Calculated properties

Task: estimate the DFT (r2SCAN) result for Cs2SrF4 [I4/mmm].
Answer: lowest ω_opt(Γ) (< 0 if imaginary) 34.88 cm-1

Q: What does DFT (PBEsol) give for Nb2SiSb3 [P-4m2]?
A: The lowest ω_opt(Γ) (< 0 if imaginary) is 90.32 cm-1, the ab-plane electron-phonon resistivity at 300 K is 47.59 μΩ-cm, the phonon contribution to the c-axis resistivity at 300 K is 67.08 μΩ-cm, the EPC constant λ is 0.343 and the electronic MFP λ_e (T = 300 K) is 5.460 nm.

Task: estimate the PET-MAD-S 1.6+D3(BJ) (machine-learned potential) result for Cr2S3Se [P3m1] (at 4 GPa).
Answer: lowest ω_opt(Γ) (< 0 if imaginary) 49.14 cm-1

Q: What does DFT (r2SCAN) give for SrMn2Sb2 [P-3m1] (remark: not the ground state; doubtful: it relaxed to a cell whose proportions differ from the given one's by over 8%)?
A: The lowest ω_opt(Γ) (< 0 if imaginary) is 62.15 cm-1.

Task: estimate the DFT (PBEsol) result for AgAsS [Pnma].
Answer: lowest ω_opt(Γ) (< 0 if imaginary) 21.04 cm-1

Task: estimate the DFT (r2SCAN) result for Au3RhV4 [I4/mmm] (remark: doubtful: the cells may be in different spin or electronic states, so their differences needn't come from the stated change).
Answer: lowest ω_opt(Γ) (< 0 if imaginary) 54.94 cm-1

Q: What does MACE-MPA-0 (machine-learned potential) give for TaLaAsO [P4/nmm] (in the unit cell of LaTaPO)?
A: The lowest ω_opt(Γ) (< 0 if imaginary) is 58.50 cm-1.

Q: What does DFT (PBEsol) give for Mg2ZrN2 [P-3m1] (-2% uniaxial strain along [0001])?
A: The lowest ω_opt(Γ) (< 0 if imaginary) is 179.0 cm-1.

Task: estimate the Stillinger-Weber (force field) result for wurtzite CdSe [P6_3mc] (+1% (10-10) biaxial strain).
Answer: lowest ω_opt(Γ) (< 0 if imaginary) 73.02 cm-1

Task: estimate the DFT (r2SCAN) result for Co2La2O3S2 [I4/mmm] (remark: not the ground state).
Answer: lowest ω_opt(Γ) (< 0 if imaginary) 70.16 cm-1

Task: estimate the r²SCAN+D4 result for Sr2P2O7 [C2/m] ([001], [010] shear strain component = +1.12%).
Answer: lowest ω_opt(Γ) (< 0 if imaginary) 43.91 cm-1, ⟨ε_∞⟩ 2.575 and long-wavelength refractive index n_∞ averaged over polarisation directions 1.605

Task: estimate the DFT (PBEsol) result for AlTiGe [P-62m].
Answer: lowest ω_opt(Γ) (< 0 if imaginary) 102.7 cm-1

Task: estimate the hybrid DFT (HSE06) result for WVNbTi [F-43m] ((001) in-plane biaxial strain of +1.5%, no out-of-plane cell relaxation).
Answer: lowest ω_opt(Γ) (< 0 if imaginary) 128.7 cm-1

Q: What does DFT (r2SCAN) give for Al2B6N5P3 [P3m1] (-1.5% (0001) biaxial strain)?
A: The lowest ω_opt(Γ) (< 0 if imaginary) is 96.18 cm-1.

Task: estimate the DFT (PBEsol) result for Zn5GaAg [P4/mmm].
Answer: lowest ω_opt(Γ) (< 0 if imaginary) 67.44 cm-1

Task: estimate the PET-OMat-S (machine-learned potential) result for Mo2Ir [P-6m2].
Answer: lowest ω_opt(Γ) (< 0 if imaginary) -61.95 cm-1

Task: estimate the MACE-MPA-0 (machine-learned potential) result for GaFeMn2 [P4/mmm].
Answer: lowest ω_opt(Γ) (< 0 if imaginary) 123.7 cm-1

Q: What does PET-MAD-S 1.6 (machine-learned potential) give for B4AlPSb4 [R3m]?
A: The lowest ω_opt(Γ) (< 0 if imaginary) is 45.30 cm-1.

Q: What does r²SCAN+D3(BJ)-ATM give for BeLi2SiTe4 [I-4]?
A: The lowest ω_opt(Γ) (< 0 if imaginary) is 54.80 cm-1, the ⟨ε_∞⟩ is 6.365, the long-wavelength refractive index n_∞ averaged over polarisation directions is 2.523 and the birefringence Δn (n_e − n_o) is 0.077.

Q: What does PET-OMat-S (machine-learned potential) give for Ir2Cu [P-3m1]?
A: The lowest ω_opt(Γ) (< 0 if imaginary) is 105.2 cm-1.

Task: estimate the r²SCAN+D3(BJ) result for ZrP2O6F2 [P-3m1] (+3% (0001) biaxial strain).
Answer: lowest ω_opt(Γ) (< 0 if imaginary) 65.86 cm-1

Task: estimate the hybrid DFT (HSE06) result for MgCa4Sr [P4/mmm].
Answer: lowest ω_opt(Γ) (< 0 if imaginary) 59.48 cm-1

Task: estimate the DFT (PBEsol) result for Cd5OSe4 [I-4m2].
Answer: lowest ω_opt(Γ) (< 0 if imaginary) 28.72 cm-1

Task: estimate the PET-OMat-S (machine-learned potential) result for Co2Ni4AlGe5 [I4/mmm].
Answer: lowest ω_opt(Γ) (< 0 if imaginary) 45.37 cm-1

Task: estimate the DFT (PBEsol) result for Pd3Mg [I4/mmm].
Answer: lowest ω_opt(Γ) (< 0 if imaginary) 133.2 cm-1

Task: estimate the DFT (r2SCAN) result for Na2CaGeCl6 [R3] (-1.5% biaxial strain in the (0001) plane).
Answer: lowest ω_opt(Γ) (< 0 if imaginary) 77.86 cm-1, ⟨ε_∞⟩ 3.127, long-wavelength refractive index n_∞ averaged over polarisation directions 1.768 and birefringence Δn (n_e − n_o) 0.015

Task: estimate the MACE-MPA-0 (machine-learned potential) result for MAX-phase SnHf2N.
Answer: lowest ω_opt(Γ) (< 0 if imaginary) 48.24 cm-1

Q: What does optB88-vdW give for PtHfS4 [P-3m1] (+1% (0001) biaxial strain)?
A: The lowest ω_opt(Γ) (< 0 if imaginary) is 36.15 cm-1.

Task: estimate the SevenNet-l3i5 (machine-learned potential) result for VSe2 [Pnma] (in the unit cell of HfSe2).
Answer: lowest ω_opt(Γ) (< 0 if imaginary) 39.08 cm-1

Task: estimate the DFT (PBEsol) result for CuAu-ordered Ga0.5Al0.5As [P-4m2].
Answer: lowest ω_opt(Γ) (< 0 if imaginary) 83.32 cm-1, Tr(κ_L)/3 at 300 K 37.08 W/(m K), κ_ph(300 K) perpendicular to the c axis 38.09 W/(m K) and orientation-averaged phonon thermal conductivity at 300 K for isotopically pure material 37.58 W/(m K)
Experiment gives Ga0.5Al0.5As (alloy, F-43m) a thermal conductivity of 11 W/(m K) (alloy).

Task: estimate the PET-OMat-S (machine-learned potential) result for Al4Pt [R-3m].
Answer: lowest ω_opt(Γ) (< 0 if imaginary) 68.41 cm-1

Q: What does Stillinger-Weber (force field) give for HgZn2SeTe2 [Imm2]?
A: The lowest ω_opt(Γ) (< 0 if imaginary) is 66.31 cm-1.